First-principles data

ZnF2 (101), reaction Zn* + 2 F* + 2 Al(CH3)3(g) → Zn vacancy + Zn(CH3)2(g) + 2 AlF(CH3)2(g) at a top Zn atom (originally bonded to 5 F), A = 1.32 nm² per surface cell by HSE06-D3(BJ)//r2SCAN+rVV10 (remark: r2SCAN+rVV10 missed its lab check on which materials etch) -> overall reaction energy per atom removed 1.03 eV